* Zr-Fe-Al compound ZrFeAl5 (P4/mmm): r2SCAN meta-GGA mass density 4.13 g/cc, energy above the convex hull of competing phases 19 meV atom⁻¹, cohesive energy 4.44 eV/atom, Fermi-level density of states 0.41 per eV per atom
* NiSnS (nickel tin sulfide) (Pca21): r2SCAN meta-GGA atomic volume 17.0 A^3/atom
* HfTcSb (hafnium technetium antimonide) (I4/mmm): r2SCAN meta-GGA ΔH_f -0.48 eV/atom
* Cs2AgPdCl5 (cesium silver palladium chloride) (P4/mmm): a calculation of effective masses (r2SCAN on HSE06's structure, without spin-orbit coupling) larger of the electron and hole density-of-states effective masses (r2SCAN) 3.32 mₑ
* Sc2SnI2 (scandium tin iodide) (R-3m): anisotropic Eliashberg theory in PBEsol T_c (aniso. Eliashberg) 0.0 K
* TeSe2 (C2), gap: own, wavelength: 589, thickness: 500: an independent-particle absorption spectrum (r2SCAN, shifted to r2SCAN+D4's gap) calculated absorption onset offset E_onset − E_g 0.10 eV, polarization anisotropy of the absorption onset 0.26 eV, α at λ = 589 nm 39.13 per μm, maximum theoretical power conversion efficiency (PCE) of a solar absorber layer 500 nm thick 25.7 %, index of refraction n for 589 nm light 4.72, Δn at 589 nm 1.311
* Cs2AuSbCl6 (Fm-3m): r2SCAN+rVV10 atomic volume 29.8 A^3/atom
* BaOsTe2 (barium osmium telluride) (R-3m): a learned potential, which relaxed it where DFT didn't MLIP equilibrium volume V_0 26.99 A^3/atom, ΔE_f (MLIP-only relaxation) -0.593 eV/atom, E_hull (ML potential only, no DFT relaxation) 519 meV atom⁻¹
* Zr5CuSb3 (zirconium copper antimonide) (P63/mcm): r2SCAN meta-GGA mass density 7.86 g/cc, energy above the convex hull of competing phases -61 meV atom⁻¹, cohesive energy 5.22 eV/atom, Fermi-level density of states 0.48 per eV per atom
* LiMgGa (Pnma): r2SCAN meta-GGA ΔH_f -0.23 eV/atom
* In2(BF4)F (Pnnm): r2SCAN with independent particles and HSE06's gap IPA optical dielectric constant 3.31, Abbe number V_d 13.0, polarization anisotropy of the absorption onset 0.10 eV, α at λ = 589 nm 0.00 per μm
* WReTe2 (Cm): r2SCAN+rVV10 plasma frequency anisotropy ω_p,max/ω_p,mid 10.0